1. CePt₂ in Fd-3m, cubic, nickel dopant on a platinum site, 1 in 16: r2SCAN meta-GGA DOS within ~0.4 eV of EF 0.934 states/eV per atom, spin polarisation in the vicinity of the Fermi level 46.98 %, total spin moment ms of the cell 7.94 μ_B, largest local magnetic moment (spin contribution) 0.981 μ_B
2. V7Ni in Im-3m, neutral V vacancy (next to 2 Ni and 6 V), 32-atom cell: vdW-DF3-opt2 DOS within ~0.4 eV of EF 1.402 states/eV per atom
3. Sb4SeTe5 in Imm2: r²SCAN+rVV10 (remark: doubtful: it includes the strain energy of another functional's geometry) ΔEf 0.0 eV per atom
4. YFe₄Sn₆, (001) film, about 9 Å thick (on the ordered crystal's own axes), with Ge for the outermost Sn: AM05 DOS within ~0.2 eV of EF 0.810 states/eV per atom, spin polarisation in the vicinity of the Fermi level -30.73 %, largest local magnetic moment (spin contribution) 1.690 μ_B
5. Pb₂Ca₂SbBiS in I4mm, tetragonal: DFT-LDA electron band mass 0.20 m₀
6. Rb₂TeBr₆ (101) surface in I4/m, tetragonal, 18.6 Å film: HSE06 hybrid DFT valence band maximum below the vacuum level 6.5 eV
7. SiSSe in Cmmm, orthorhombic, arsenic dopant on a selenium site, 1 in 16: PBEsol+SOC total spin moment ms of the cell 0.998 μ_B, largest local magnetic moment (spin contribution) 0.344 μ_B, largest absolute orbital contribution to an atom's magnetic moment 0.013 μ_B
8. Fr₃As (0001) surface in P6₃/mmc, hexagonal, 11.3 Å film: DFT (PBEsol) theoretical E_gap 0.0 eV